DFT results

Calculations on cubic ZrAl3 [Pm-3m] (P = 12 GPa) with HSE06 yield a density of states within about 0.2 eV of the Fermi level of 0.388 states/eV per atom and a mean Fermi velocity of 7.923 10⁵ m/s.
With LDA+SOC, we obtain for tau-MnAl [P4/mmm] a density of states within about 0.2 eV of the Fermi level of 0.613 states/eV per atom, a largest spin moment on one atom of 2.246 μB and a largest orbital moment on one atom, in size of 0.031 μB. Measurements on MnAl (τ, P4/mmm) find an ordered moment of 1.94 μB (for Mn).